4H-CSi, Mo dopant on a C site, 4H polytype, hexagonal C site, charge state +2, Mo relaxed off-center, resembling a vacancy-interstitial pair, free-carrier scattering neglected, defect concentration 1×10²⁰ cm⁻³, directionally averaged / PBEsol (partly with r2SCAN force constants) + T-matrix and Boltzmann transport (remark: the same calculation in r2SCAN missed its lab check on dopants that give free carriers; the defect's scattering is probably a little low; from a small supercell, whose images affect the defect strongly) / κ_lat(200 K): 167 W/mK / κ_lat(400 K): 88.2 W/mK / κ_lat(600 K): 65.6 W/mK